YLu5Ru4Ni2 (I4/mmm); LDA (VWN); density of states within about 0.4 eV of the Fermi energy: 0.579 states/eV per atom